First-principles data

Crystal; Space group; Theory; Result
orthorhombic Bi3ScBa3; No. 64; r2SCAN+rVV10; "Ba 5p electron count per atom (filled states) 6.0; occupied Ba 5p band center relative to the valence band maximum -13.63 eV; Sc 3d electron count per atom (filled states) 1.8; occupied Sc 3d band center relative to the valence band maximum -1.19 eV; Bi 6s electron count per atom (filled states) 1.8; occupied Bi 6s band center relative to the valence band maximum -9.70 eV"
Sr2BiInSe5; Cmc21; r2SCAN+rVV10; "Bi 6s electron count per atom (filled states) 2.0; occupied Bi 6s band center relative to the valence band maximum -10.02 eV; Bi 6p electron count per atom (filled states) 2.3; In 5s electron count per atom (filled states) 1.0; occupied In 5s band center relative to the valence band maximum -6.12 eV; In 5p electron count per atom (filled states) 1.7"
tetragonal RhScLaSi2; No. 119; DFT (r2SCAN); "La 5d electron count per atom (filled states) 2.3; centroid of the occupied La 5d PDOS (EF = 0) -2.28 eV; La 4f electron count per atom (filled states) 0.2; centroid of the occupied La 4f PDOS (EF = 0) -1.64 eV; Sc 3d electron count per atom (filled states) 1.9; centroid of the occupied Sc 3d PDOS (EF = 0) -1.93 eV"
cubic IrCeNaH6; No. 216; DFT (r2SCAN); "Ce 5d electron count per atom (filled states) 1.8; centroid of the occupied Ce 5d PDOS (EF = 0) -5.15 eV; Ce 4f electron count per atom (filled states) 1.4; centroid of the occupied Ce 4f PDOS (EF = 0) -0.58 eV; Ir 5d electron count per atom (filled states) 8.0; centroid of the occupied Ir 5d PDOS (EF = 0) -5.10 eV"
Ba4PtSeBr2; P2/m; r2SCAN+rVV10; "Ba 5p electron count per atom (filled states) 6.0; centroid of the occupied Ba 5p PDOS (EF = 0) -14.63 eV; Pt 5d electron count per atom (filled states) 9.5; centroid of the occupied Pt 5d PDOS (EF = 0) -3.11 eV; Se 4p electron count per atom (filled states) 5.4; centroid of the occupied Se 4p PDOS (EF = 0) -3.79 eV"
Y3Rh9GeB2; P-3m1; DFT (r2SCAN); "Y 4d electron count per atom (filled states) 1.8; centroid of the occupied Y 4d PDOS (EF = 0) -2.49 eV; Rh 4d electron count per atom (filled states) 8.3; centroid of the occupied Rh 4d PDOS (EF = 0) -2.43 eV; Ge 4s electron count per atom (filled states) 1.3; centroid of the occupied Ge 4s PDOS (EF = 0) -9.87 eV"
tetragonal Sn4RuSc; No. 140; DFT (r2SCAN); "Sc 3d electron count per atom (filled states) 1.9; centroid of the occupied Sc 3d PDOS (EF = 0) -2.25 eV; Ru 4d electron count per atom (filled states) 7.5; centroid of the occupied Ru 4d PDOS (EF = 0) -2.60 eV; Sn 5s electron count per atom (filled states) 1.5; centroid of the occupied Sn 5s PDOS (EF = 0) -7.47 eV"
YCu2ZnGa; Imm2; DFT (r2SCAN); "Y 4d electron count per atom (filled states) 2.2; centroid of the occupied Y 4d PDOS (EF = 0) -2.26 eV; Cu 3d electron count per atom (filled states) 9.7; centroid of the occupied Cu 3d PDOS (EF = 0) -3.16 eV; Zn 3d electron count per atom (filled states) 9.9; centroid of the occupied Zn 3d PDOS (EF = 0) -7.40 eV"
Bi2CuIrO8; Cmmm; r2SCAN+U; "Ir 5d electron count per atom (filled states) 6.4; centroid of the occupied Ir 5d PDOS (EF = 0) -4.29 eV; O 2p electron count per atom (filled states) 4.9; centroid of the occupied O 2p PDOS (EF = 0) -3.85 eV"
SrLaAuIn; F-43m; DFT (r2SCAN); "La 5d electron count per atom (filled states) 2.3; centroid of the occupied La 5d PDOS (EF = 0) -1.91 eV; La 4f electron count per atom (filled states) 0.1; centroid of the occupied La 4f PDOS (EF = 0) -1.27 eV; Au 5d electron count per atom (filled states) 9.7; centroid of the occupied Au 5d PDOS (EF = 0) -4.24 eV"
monoclinic RhAuTe4; No. 10; r2SCAN+rVV10; "Te 5p electron count per atom (filled states) 4.1; centroid of the occupied Te 5p PDOS (EF = 0) -3.57 eV"
cubic Bi2SnCd; No. 225; r2SCAN+rVV10; "Cd 4d electron count per atom (filled states) 10; centroid of the occupied Cd 4d PDOS (EF = 0) -9.18 eV; Sn 5s electron count per atom (filled states) 1.8; centroid of the occupied Sn 5s PDOS (EF = 0) -6.44 eV; Sn 5p electron count per atom (filled states) 2.3; Bi 6s electron count per atom (filled states) 1.9"
tetragonal Pd2La5Ge; No. 140; DFT (r2SCAN); "La 5d electron count per atom (filled states) 2.1; centroid of the occupied La 5d PDOS (EF = 0) -1.71 eV; La 4f electron count per atom (filled states) 0.2; centroid of the occupied La 4f PDOS (EF = 0) -1.58 eV; Pd 4d electron count per atom (filled states) 9.2; centroid of the occupied Pd 4d PDOS (EF = 0) -3.56 eV"
trigonal InTaTiC; No. 164; DFT (r2SCAN); "In 5p electron count per atom (filled states) 2.3; centroid of the occupied In 5p PDOS (EF = 0) -3.36 eV; C 2p electron count per atom (filled states) 3.3; centroid of the occupied C 2p PDOS (EF = 0) -4.39 eV"
monoclinic Np2MgRb2Se6; No. 12; r2SCAN+rVV10; "Rb 4p electron count per atom (filled states) 6.0; occupied Rb 4p band center relative to the valence band maximum -10.48 eV; Np 6d electron count per atom (filled states) 2.3; Np 5f electron count per atom (filled states) 3.9; occupied Np 5f band center relative to the valence band maximum -0.58 eV; Se 4p electron count per atom (filled states) 4.7"
triclinic C14H14N4O4; No. 2; r2SCAN+rVV10; "C 2p electron count per atom (filled states) 2.6; occupied C 2p band center relative to the valence band maximum -4.81 eV; H 1s electron count per atom (filled states) 0.6; occupied H 1s band center relative to the valence band maximum -5.48 eV; O 2p electron count per atom (filled states) 4.6; occupied O 2p band center relative to the valence band maximum -3.26 eV"
MnC4H4O4·4H2O; P-1; r2SCAN+U+rVV10; "O 2p electron count per atom (filled states) 4.9; occupied O 2p band center relative to the valence band maximum -4.43 eV"
monoclinic BePH3; No. 5; r2SCAN+rVV10; "P 3p electron count per atom (filled states) 3.5; occupied P 3p band center relative to the valence band maximum -3.02 eV; H 1s electron count per atom (filled states) 1.0; occupied H 1s band center relative to the valence band maximum -4.72 eV"
cubic Ni21Sb2P6; No. 225; DFT (r2SCAN); "P 3p electron count per atom (filled states) 3.8; centroid of the occupied P 3p PDOS (EF = 0) -6.23 eV"
triclinic VPO5H; No. 2; r2SCAN+U; "O 2p electron count per atom (filled states) 5.0; occupied O 2p band center relative to the valence band maximum -3.88 eV"
cubic Pd5Se8; No. 216; DFT (r2SCAN); "Pd 4d electron count per atom (filled states) 8.8; centroid of the occupied Pd 4d PDOS (EF = 0) -3.81 eV; Se 4p electron count per atom (filled states) 4.3; centroid of the occupied Se 4p PDOS (EF = 0) -3.50 eV"
rhombohedral K2HfO6H6; No. 148; r2SCAN+rVV10; "H 1s electron count per atom (filled states) 0.3; occupied H 1s band center relative to the valence band maximum -5.07 eV"
cubic RhFe4Ti; No. 216; DFT (r2SCAN); "Ti 3d electron count per atom (filled states) 2.8; centroid of the occupied Ti 3d PDOS (EF = 0) -2.06 eV; Fe 3d electron count per atom (filled states) 6.7; centroid of the occupied Fe 3d PDOS (EF = 0) -2.69 eV; Rh 4d electron count per atom (filled states) 8.3; centroid of the occupied Rh 4d PDOS (EF = 0) -2.80 eV"
cubic AlPtIrMg; No. 216; DFT (r2SCAN); "Ir 5d electron count per atom (filled states) 8.4; centroid of the occupied Ir 5d PDOS (EF = 0) -3.25 eV; Pt 5d electron count per atom (filled states) 9.2; centroid of the occupied Pt 5d PDOS (EF = 0) -4.47 eV; Al 3p electron count per atom (filled states) 2.5; centroid of the occupied Al 3p PDOS (EF = 0) -4.79 eV"
tetragonal Ga2RuHf2; No. 127; DFT (r2SCAN); "Hf 5d electron count per atom (filled states) 3.0; centroid of the occupied Hf 5d PDOS (EF = 0) -2.34 eV; Ru 4d electron count per atom (filled states) 7.3; centroid of the occupied Ru 4d PDOS (EF = 0) -2.15 eV; Ga 4s electron count per atom (filled states) 1.0; centroid of the occupied Ga 4s PDOS (EF = 0) -7.23 eV"
C32H30CoN2O10; P-1; r2SCAN+rVV10; "N 2p electron count per atom (filled states) 3.4; occupied N 2p band center relative to the valence band maximum -5.08 eV; H 1s electron count per atom (filled states) 0.6; occupied H 1s band center relative to the valence band maximum -6.63 eV; Co 3d electron count per atom (filled states) 7.2; occupied Co 3d band center relative to the valence band maximum -1.79 eV"
orthorhombic Pb2LiSbSe4; No. 74; r2SCAN+rVV10; "Pb 6s electron count per atom (filled states) 1.9; centroid of the occupied Pb 6s PDOS (EF = 0) -7.68 eV; Pb 6p electron count per atom (filled states) 1.6; Sb 5s electron count per atom (filled states) 1.9; centroid of the occupied Sb 5s PDOS (EF = 0) -8.84 eV; Sb 5p electron count per atom (filled states) 2.4"
orthorhombic Zn5Cu6Si; No. 65; DFT (r2SCAN); "Cu 3d electron count per atom (filled states) 9.8; centroid of the occupied Cu 3d PDOS (EF = 0) -3.77 eV; Zn 3d electron count per atom (filled states) 10; centroid of the occupied Zn 3d PDOS (EF = 0) -7.96 eV; Si 3p electron count per atom (filled states) 3.7; centroid of the occupied Si 3p PDOS (EF = 0) -4.63 eV"
cubic Cu3K4CsF12; No. 204; DFT (r2SCAN); "F 2p electron count per atom (filled states) 5.7; centroid of the occupied F 2p PDOS (EF = 0) -3.19 eV"
orthorhombic Pt2MnMg; No. 65; DFT (r2SCAN); "Mn 3d electron count per atom (filled states) 5.5; centroid of the occupied Mn 3d PDOS (EF = 0) -2.98 eV; Pt 5d electron count per atom (filled states) 9.3; centroid of the occupied Pt 5d PDOS (EF = 0) -3.38 eV"
trigonal PdAgAsO6; No. 163; DFT (r2SCAN); "As 4p electron count per atom (filled states) 1.1; occupied As 4p band center relative to the valence band maximum -5.82 eV; O 2p electron count per atom (filled states) 4.8; occupied O 2p band center relative to the valence band maximum -3.28 eV"
monoclinic Cs2HgC2O6; No. 12; DFT (r2SCAN); "O 2p electron count per atom (filled states) 4.8; occupied O 2p band center relative to the valence band maximum -3.56 eV"